| compound | case | functional | remark | result |
|---|---|---|---|---|
| wet OH⁻ etch of the Si-O bond of SiF3-OAl(OH)3⁻ (Al-silicate cluster) | 3 further explicit waters, etchant at 1 mol/L, associative path | LC-ωPBE-D3(BJ)/SMD//B3LYP-D4 | this method missed its lab check; continuum solvation is poor at so high a charge; includes the metal's uptake of water; the metal may hold too few waters; forms with a further bridge, which can be much lower, were left out | relative Gibbs energy of intermediate 4 (adduct, 25 °C, separated reactants taken as zero) 13.9 kJ mol⁻¹; G(fifth intermediate, adduct) − G(separated reactants) at 25 °C -8.6 kJ mol⁻¹; relative free energy of TS6 (Si-O scission, 25 °C, isolated reactants = 0) 10.1 kJ mol⁻¹; ΔG_PC relative to isolated reactants (T = 25 °C) -22.9 kJ mol⁻¹ |
| the aqueous cleavage of the Si-H bond of SiF3-H by HF2⁻ with NH4⁺ | 3 further explicit waters, etchant at 1 mol/L, its parts already together, associative path | ωB97M-V/SMD//B3LYP-D4 | this method missed its lab check | relative Gibbs energy of intermediate 4 (adduct, 25 °C, separated reactants taken as zero) -12.6 kJ mol⁻¹; Gibbs energy of the fifth transition state relative to the separated reactants (Si-H breaks and H transfer, 25 °C) 3.4 kJ/mol; ΔG_PC relative to isolated reactants (T = 25 °C) -127.1 kJ mol⁻¹ |
| the aqueous cleavage of the Si-N bond of Si(NH2)2(OH)-NHSiH3 (a cluster model of silicon nitride) by H3PO4 | 4 further explicit waters, etchant at 1 mol/L, associative path | r2SCAN-D4/SMD//B3LYP-D4 | this method missed its lab check | relative Gibbs energy of intermediate 4 (adduct, 25 °C, separated reactants taken as zero) -49.1 kJ mol⁻¹; free energy ΔG of the fifth activated complex (2 hydrogen transfers) relative to the separate reactants at 25 °C -44.1 kJ mol⁻¹; G(fifth intermediate, adduct) − G(separated reactants) at 25 °C -80.4 kJ mol⁻¹; relative free energy of TS6 (Si-N scission, 25 °C, isolated reactants = 0) -56.4 kJ mol⁻¹; ΔG_PC relative to isolated reactants (T = 25 °C) -109.5 kJ mol⁻¹ |
| reaction of H3PO4 with the SiF2O(SiH2O) ring (a cluster representing strained SiO2) in water that breaks the Si–O bond of SiF2-O | 3 further explicit waters, etchant at 1 mol/L, associative path | PBE0-D3(BJ)/SMD//B3LYP-D4 | this method missed its lab check | relative Gibbs energy of intermediate 4 (adduct, 25 °C, separated reactants taken as zero) -17.9 kJ mol⁻¹; Gibbs free energy of the fifth transition state (Si–O bond cleavage) relative to the separated reactants at 25 °C -12.2 kJ mol⁻¹; ΔG_PC relative to isolated reactants (T = 25 °C) -101.4 kJ mol⁻¹ |
| the aqueous cleavage of the Ge-N bond of GeF3-NHGe(OH)3 (a cluster model of the oxidised surface of a nitride of Ge) by water | 3 further explicit waters, in pure water, associative path | PBE0-D3(BJ)/SMD//B3LYP-D4 | this method missed its lab check | relative Gibbs energy of intermediate 4 (adduct, 25 °C, separated reactants taken as zero) -53.9 kJ mol⁻¹; Gibbs free energy of the fifth transition state (Ge–N bond cleavage) relative to the separated reactants at 25 °C -13.8 kJ mol⁻¹; ΔG_PC relative to isolated reactants (T = 25 °C) -72.8 kJ mol⁻¹ |